PBEsol on HSE06 geometries gives Na on Mg's site next to interstitial H in MgO in Fm-3m (charge -1, spin 1/2, about C3v symmetry, nucleus: Mg with 1 H at 1.86 Å and 6 O at 2.09 to 2.19 Å, 1.86 Å from the atom with the most spin, mean of 3 alike) (remark: this charge is never the stable one; the sign means little, as η is near 1) a ²⁵Mg NQCC of -1.83 MHz.